## In2S3, sheet
r2SCAN+D3(BJ) results
calculated band gap: 1.40 eV

## ScSbSeTe2, atomically thin sheet, parallel-stacked bilayer, Te on top of Te
PBE+D3(BJ) results
unit-cell parameter a: 4.057 Å
nearest-neighbor distance averaged over all atoms: 2.875 Å
vertical distance between the top and bottom atoms: 17.52 Å
centre-to-centre interlayer spacing: 10.63 Å

## monoclinic Ni2GeSi in #11
DFT (LDA) results
electronic DOS in a window of about ±0.4 eV centered on the Fermi energy: 0.314 states/eV per atom

## CsRbSn2Br6 in P4/mmm, 1 + 1 superlattice
DFT-PBE results
theoretical density: 3.837 g/cc
nearest-neighbor distance averaged over all atoms: 3.173 Å
unit-cell parameter a: 5.867 Å
lattice parameter c: 11.76 Å
mean separation ⟨d⟩ between cesium and its 12 closest neighbors: 4.175 Å
mean separation ⟨d⟩ between rubidium and its 12 closest neighbors: 4.127 Å

## MoSeTe, atomically thin sheet, bilayer, parallel stacking, Te over Se
PBE+SOC results
remark: doubtful
IP: 5.36 eV

## Bi2SeTe2, atomically thin sheet, bilayer, parallel stacking, Te over Bi
HSEsol results
remark: doubtful
conduction band minimum below the vacuum level: 5.25 eV

## hexagonal PdAu in #187
DFT (LDA) results
theoretical density: 16.30 g/cc
nearest-neighbor distance averaged over all atoms: 2.781 Å
unit-cell parameter a: 2.781 Å
lattice parameter c: 4.613 Å
mean separation ⟨d⟩ between palladium and its 12 closest neighbors: 2.796 Å

## CoNiAl2 in P4/mmm
TPSS results
net magnetization: 0.21 μB/atom

## In2SeS, atomically thin sheet
PBE+D2 results
remark: doubtful
conduction band minimum below the vacuum level: 4.55 eV

## CuI, sheet, two layers, turned 180°, I over I
r2SCAN+D3(BJ) results
IP: 4.94 eV

## triclinic SiGeTeS3 in #1, superlattice, 1/1 stacking
GLLB-SC results
remark: doubtful
hole effective mass (harmonic mean over directions): 1.683 mₑ

## monoclinic FeNiB2 in #14, superlattice, 2/2 stacking
MACE-MPA-0 (machine-learned potential) results
V/N: 7.9 Å³/atom

## trigonal PdBrCl in #156, superlattice, 3/3 stacking
rev-vdW-DF2 results
ΔEf: -0.37 eV/atom

## tetragonal MoGeSi in #107
DFT-PBE results
remark: doubtful: it includes the strain energy of another functional's geometry
ΔEf: -0.25 eV/atom

## rhombohedral SnGe3Te2Se2 in #160, superlattice, 2/2 stacking
PET-OMat-S (machine-learned potential) results
θD from the mean sound velocity: 193.3 K

## orthorhombic Li3PSe2S2 in #42, superlattice, 1/1 stacking
PET-OMAD-S (machine-learned potential) results
Hill-averaged shear modulus GH: 9.40 GPa
polycrystalline Young's modulus (Hill): 25.65 GPa
Γ-point frequency of the computational cell's topmost phonon branch: 514.4 cm^-1
ν_VRH: 0.364
vL (polycrystal): 4.000 km/s
transverse sound velocity vt of the polycrystalline aggregate: 1.851 km/s